Calculated properties

Calculations on an I atom (bonded to Ta; one of 5 alike) of intact adsorbed TaI5 on α-cristobalite SiO₂(101) slab with single (Q3) silanols at a coverage of 4.9 nm⁻² (surface coverage 0.61 nm⁻²) with PBEsol ΔSCF on r²SCAN+rVV10 geometries (remark: not checked against measurements) yield a core-level I 3d5/2 binding-energy shift relative to I bonded to Ta in gaseous TaI₅, a mean over 5 such atoms of -0.72 eV.